First-principles data

When the reaction Si-OH + CH3OH → Si-OCH3 + H2O of one molecule with one Si-OH bond in SiO<sub>2</sub> glass with six Si atoms per OH group (represented by Si<sub>36</sub>O<sub>75</sub>H<sub>6</sub>) (at one 1.61 Å bond picked as typical, with the attacked Si bonded to 4 O, and the leaving O to 1 H and 1 Si at an angle of 127° to the bond) is calculated with r2SCAN on r2SCAN+rVV10 geometries (remark: not checked against measurements; the glass is a bond-switching model), the pre-reaction complex (PRC) formation energy from the free gas molecule and the empty glass host is -0.17 eV.
When the reaction Mg-O + NH3 → Mg-NH2 + H-O of one molecule with one Mg-O bond in amorphous phase of MgSiO<sub>3</sub> (at one 1.96 Å bond picked as typical, with the attacked Mg bonded to 4 O, and the leaving O to 1 Si and 3 Mg at angles of 90°, 95° and 156° to the bond) is calculated with r2SCAN+rVV10 (remark: not checked against measurements; a learned potential made the glass; other bonds change too; the search is unsure in glasses with a metal), the pre-reaction complex (PRC) formation energy from the free gas molecule and the empty glass host is 0.71 eV.
We ran r2SCAN+rVV10 on the reaction Si-H + HBr → Si-Br + H2 of one molecule with one Si-H bond in a-SiC:H (42 at.% H, Si<sub>40</sub>C<sub>44</sub>H<sub>60</sub>) (at one 1.49 Å bond picked as typical, with the attacked Si bonded to 2 H and 2 C, and the leaving H to 1 Si) (remark: not checked against measurements; the glass is a bond-switching model) and found that its pre-reaction complex (PRC) formation energy from the free gas molecule and the empty glass host is 0.40 eV.
When the reaction P=O + HCl → P(Cl)-OH of one molecule with one P=O bond in BPSG with an atomic ratio B:P:Si = 3:2:14 (modeled as Si<sub>28</sub>B<sub>6</sub>P<sub>4</sub>O<sub>75</sub>) (at one 1.45 Å bond picked for a low transition state and for a low product, with the attacked P bonded to 4 O, and the double bond's O to 1 P) is calculated with PBE0-D3(BJ) on r2SCAN+rVV10 geometries (remark: not checked against measurements; the glass is a bond-switching model), the pre-reaction complex (PRC) formation energy from the free gas molecule and the empty glass host is -0.53 eV.
We ran r2SCAN on r2SCAN+rVV10 geometries on the reaction Si-O + H2 → Si-H + H-O of one molecule with one Si-O bond in borosilicate glass with four B to 15 Si (modelled as Si30B8O72) (at one 1.63 Å bond picked for a low transition state and for a low product, with the attacked Si bonded to 4 O, and the leaving O to 1 B and 1 Si at an angle of 137° to the bond) (remark: not checked against measurements; the glass is a bond-switching model) and found that its pre-reaction complex (PRC) formation energy from the free gas molecule and the empty glass host is 0.17 eV.
When the reaction Si-Si + HCl → Si-Cl + H-Si of one molecule with one Si-Si bond in amorphous SiOₓ with x = 1.5 (modelled as Si44O66) (at one 2.3 Å bond picked for a low transition state, with the attacked Si bonded to 2 O and 2 Si, and the leaving Si to 3 O and 1 Si at angles of 107°, 108° and 116° to the bond) is calculated with r2SCAN+rVV10 (remark: not checked against measurements; the glass is a bond-switching model), the pre-reaction complex (PRC) formation energy from the free gas molecule and the empty glass host is -0.43 eV.
We ran PBE0-D3(BJ) on r2SCAN+rVV10 geometries on the reaction Al-O + H2O → Al-OH + H-O of one molecule with one Al-O bond in amorphous phase of LaAlO<sub>3</sub> (at one 1.76 Å bond picked for a low transition state and for a low product, with the attacked Al bonded to 4 O, and the leaving O to 2 Al and 1 La at angles of 95° and 121° to the bond) (remark: not checked against measurements; a learned potential made the glass; other bonds change too; the search is unsure in glasses with a metal; the energy may include a settling of the glass) and found that its pre-reaction complex (PRC) formation energy from the free gas molecule and the empty glass host is -0.48 eV.
We ran r2SCAN on r2SCAN+rVV10 geometries on the reaction Ta-O + CH3OH → Ta-OCH3 + H-O of one molecule with one Ta-O bond in amorphous phase of Ta<sub>2</sub>O<sub>5</sub> (at one 1.97 Å bond picked for a low transition state and for a low product, with the attacked Ta bonded to 6 O, and the leaving O to 2 Ta at an angle of 171° to the bond) (remark: not checked against measurements; a learned potential made the glass; other bonds change too; the search is unsure in glasses with a metal) and found that its pre-reaction complex (PRC) formation energy from the free gas molecule and the empty glass host is 0.16 eV.
When the reaction Ge-S + H2 → Ge-H + H-S of one molecule with one Ge-S bond in amorphous GeS2 (at one 2.25 Å bond picked for a low transition state, with the attacked Ge bonded to 4 S, and the leaving S to 2 Ge at an angle of 104° to the bond) is calculated with PBE0-D3(BJ) on r2SCAN+rVV10 geometries (remark: not checked against measurements; a learned potential made the glass; other bonds change too; the molecule is no longer intact at the start; includes a lasting rearrangement of the glass), the pre-reaction complex (PRC) formation energy from the free gas molecule and the empty glass host is -0.18 eV.
We ran r2SCAN on r2SCAN+rVV10 geometries on the reaction Sn-O + H2O → Sn-OH + H-O of one molecule with one Sn-O bond in amorphous ZnSnO3 (at one 2.15 Å bond picked for a low transition state, with the attacked Sn bonded to 6 O, and the leaving O to 2 Sn and 1 Zn at angles of 102° and 103° to the bond) (remark: not checked against measurements; a learned potential made the glass; other bonds change too; the search is unsure in glasses with a metal) and found that its pre-reaction complex (PRC) formation energy from the free gas molecule and the empty glass host is -0.24 eV.
When the reaction Si-O + HF → Si-F + H-O of one molecule with one Si-O bond in amorphous phase of La<sub>2</sub>Si<sub>2</sub>O<sub>7</sub> (at one 1.61 Å bond picked for a low transition state, with the attacked Si bonded to 4 O, and the leaving O to 1 Si and 2 La at angles of 121° and 125° to the bond) is calculated with r2SCAN+rVV10 (remark: not checked against measurements; a learned potential made the glass; other bonds change too; the search is unsure in glasses with a metal), the pre-reaction complex (PRC) formation energy from the free gas molecule and the empty glass host is -0.64 eV.
When the reaction Si-N + HCl → Si-Cl + H-N of one molecule with one Si-N bond in amorphous phase of Si<sub>2</sub>N<sub>2</sub>O (at one 1.87 Å bond picked for a low product, with the attacked Si bonded to 1 O and 3 N, and the leaving N to 3 Si at angles of 89° and 153° to the bond) is calculated with rev-vdW-DF2 on r2SCAN+rVV10 geometries (remark: not checked against measurements; a learned potential made the glass), the pre-reaction complex (PRC) formation energy from the free gas molecule and the empty glass host is 0.22 eV.
We ran r2SCAN+rVV10 on the reaction Hf-O + H2S → Hf-SH + H-O of one molecule with one Hf-O bond in amorphous phase of HfSiO<sub>4</sub> (at one 2.07 Å bond picked as typical, with the attacked Hf bonded to 6 O, and the leaving O to 1 Si and 2 Hf at angles of 100° and 141° to the bond) (remark: not checked against measurements; a learned potential made the glass; the search is unsure in glasses with a metal) and found that its pre-reaction complex (PRC) formation energy from the free gas molecule and the empty glass host is 1.14 eV.
When the reaction Ge-O + HBr → Ge-Br + H-O of one molecule with one Ge-O bond in amorphous phase of GeO<sub>2</sub> (at one 1.75 Å bond picked for a low transition state, with the attacked Ge bonded to 4 O, and the leaving O to 2 Ge at an angle of 127° to the bond) is calculated with r2SCAN on r2SCAN+rVV10 geometries (remark: not checked against measurements; a learned potential made the glass), the pre-reaction complex (PRC) formation energy from the free gas molecule and the empty glass host is -0.25 eV.
When the reaction Si-CH3 + H2S → Si-SH + CH4 of one molecule with one Si-CH3 bond in Si<sub>22</sub>C<sub>22</sub>O<sub>33</sub>H<sub>66</sub> supercell representing low-k OSG (SiCOH) with one terminal methyl per Si (at one 1.84 Å bond picked for a low transition state, with the attacked Si bonded to 3 O and 1 C, and the leaving C to 3 H and 1 Si at angles of 111°, 111° and 112° to the bond) is calculated with PBE0-D3(BJ) on r2SCAN+rVV10 geometries (remark: not checked against measurements; the glass is a bond-switching model), the pre-reaction complex (PRC) formation energy from the free gas molecule and the empty glass host is -0.46 eV.
When the reaction Sn-O + CH3OH → Sn-OCH3 + H-O of one molecule with one Sn-O bond in amorphous SnO2 (at one 2.09 Å bond picked for a low product, with the attacked Sn bonded to 6 O, and the leaving O to 3 Sn at angles of 106° and 124° to the bond) is calculated with rev-vdW-DF2 on r2SCAN+rVV10 geometries (remark: not checked against measurements; a learned potential made the glass; other bonds change too; the search is unsure in glasses with a metal), the pre-reaction complex (PRC) formation energy from the free gas molecule and the empty glass host is 0.88 eV.
When the reaction Si-N + CH3OH → Si-OCH3 + H-N of one molecule with one Si-N bond in a-SiBCN containing 8 at.% H (Si<sub>28</sub>B<sub>24</sub>N<sub>54</sub>C<sub>8</sub>H<sub>10</sub> cell) (at one 1.77 Å bond picked for a low transition state, with the attacked Si bonded to 3 N and 1 C, and the leaving N to 1 H, 1 B and 1 Si at angles of 108° and 146° to the bond) is calculated with r2SCAN+rVV10 (remark: not checked against measurements; the glass is a bond-switching model; other bonds change too; this glass's gap and easiest reactions may be those of defects), the pre-reaction complex (PRC) formation energy from the free gas molecule and the empty glass host is -0.32 eV.
We ran rev-vdW-DF2 on r2SCAN+rVV10 geometries on the reaction Al-O + H2 → Al-H + H-O of one molecule with one Al-O bond in amorphous phase of Zr<sub>2</sub>Al<sub>2</sub>O<sub>7</sub> (at one 1.73 Å bond picked as typical, with the attacked Al bonded to 4 O, and the leaving O to 2 Al and 1 Zr at angles of 117° and 130° to the bond) (remark: not checked against measurements; a learned potential made the glass; other bonds change too; the search is unsure in glasses with a metal) and found that its pre-reaction complex (PRC) formation energy from the free gas molecule and the empty glass host is 1.34 eV.
When the reaction B-N + H2S → B-SH + H-N of one molecule with one B-N bond in amorphous sp²-bonded BN (at one 1.42 Å bond picked as typical, with the attacked B bonded to 3 N, and the leaving N to 3 B at angles of 102° and 115° to the bond) is calculated with r2SCAN+rVV10 (remark: not checked against measurements; the glass is a bond-switching model), the pre-reaction complex (PRC) formation energy from the free gas molecule and the empty glass host is 0.03 eV.
When the reaction Si-O + HCl → Si-Cl + H-O of one molecule with one Si-O bond in amorphous SiO<sub>2</sub> (low density) (at one 1.63 Å bond picked as typical, with the attacked Si bonded to 4 O, and the leaving O to 2 Si at an angle of 127° to the bond) is calculated with r2SCAN+rVV10 (remark: not checked against measurements; the glass is a bond-switching model), the pre-reaction complex (PRC) formation energy from the free gas molecule and the empty glass host is -0.41 eV.
We ran r2SCAN+rVV10 on the reaction Si-CH3 + HBr → Si-Br + CH4 of one molecule with one Si-CH3 bond in porous carbon-doped oxide (SiCOH) with a methyl-to-silicon ratio of 2:3 (Si<sub>27</sub>C<sub>18</sub>O<sub>45</sub>H<sub>54</sub> supercell) (at one 1.84 Å bond picked as typical, with the attacked Si bonded to 3 O and 1 C, and the leaving C to 3 H and 1 Si at angles of 110°, 110° and 112° to the bond) (remark: not checked against measurements; the glass is a bond-switching model) and found that its pre-reaction complex (PRC) formation energy from the free gas molecule and the empty glass host is -0.33 eV.
We ran r2SCAN on r2SCAN+rVV10 geometries on the reaction Si-C + HBr → Si-Br + H-C of one molecule with one Si-C bond in amorphous silicon oxycarbide with 9% C and no H (modelled as Si42C10O64) (at one 1.85 Å bond picked as typical, with the attacked Si bonded to 3 O and 1 C, and the leaving C to 4 Si at angles of 106°, 114° and 122° to the bond) (remark: not checked against measurements; the glass is a bond-switching model) and found that its pre-reaction complex (PRC) formation energy from the free gas molecule and the empty glass host is -0.15 eV.
We ran PBE0-D3(BJ) on r2SCAN+rVV10 geometries on the reaction Y-O + NH3 → Y-NH2 + H-O of one molecule with one Y-O bond in amorphous Y2O3 (at one 2.33 Å bond picked for a low product, with the attacked Y bonded to 7 O, and the leaving O to 4 Y at angles of 103°, 132° and 139° to the bond) (remark: not checked against measurements; a learned potential made the glass; other bonds change too; the search is unsure in glasses with a metal; includes a lasting rearrangement of the glass) and found that its pre-reaction complex (PRC) formation energy from the free gas molecule and the empty glass host is 0.06 eV.
We ran r2SCAN+rVV10 on the reaction Si-O + H2 → Si-H + H-O of one molecule with one Si-O bond in amorphous phase of ZrSiO<sub>4</sub> (at one 1.61 Å bond picked for a low transition state, with the attacked Si bonded to 4 O, and the leaving O to 1 Si and 1 Zr at an angle of 126° to the bond) (remark: not checked against measurements; a learned potential made the glass; the search is unsure in glasses with a metal) and found that its pre-reaction complex (PRC) formation energy from the free gas molecule and the empty glass host is -0.02 eV.